At the r²SCAN level, Zr$_{2}$PdSi$_{2}$ [C2/m, monoclinic] shows a plasma frequency of 2.78 eV, a rms Fermi velocity of 3.49 ×10⁵ m/s, a resistivity times mean free path of 23.7 ×10⁻¹⁶ Ω m², a lowest plasma frequency of 2.46 eV, a highest plasma frequency of 3.00 eV and a resistivity times mean free path along best axis of 21.0 ×10⁻¹⁶ Ω m².

At the r²SCAN level, Ti2Ta4Ga3C3 [C2/c] shows a plasma frequency of 3.87 eV, a rms Fermi velocity of 5.10 ×10⁵ m/s, a resistivity times mean free path of 18.1 ×10⁻¹⁶ Ω m², a lowest plasma frequency of 3.15 eV, a highest plasma frequency of 4.19 eV and a resistivity times mean free path along best axis of 16.1 ×10⁻¹⁶ Ω m².

At the r²SCAN level, Y2VCo16 [R3m] shows a plasma frequency of 2.52 eV, a rms Fermi velocity of 1.79 ×10⁵ m/s, a resistivity times mean free path of 19.4 ×10⁻¹⁶ Ω m², a lowest plasma frequency of 2.50 eV, a highest plasma frequency of 2.53 eV and a resistivity times mean free path along best axis of 18.4 ×10⁻¹⁶ Ω m².

According to r²SCAN, RhInGa [Pnma, orthorhombic] has a plasma frequency of 4.75 eV, a rms Fermi velocity of 6.97 ×10⁵ m/s, a resistivity times mean free path of 15.8 ×10⁻¹⁶ Ω m², a lowest plasma frequency of 3.79 eV, a highest plasma frequency of 6.06 eV and a resistivity times mean free path along best axis of 10.2 ×10⁻¹⁶ Ω m².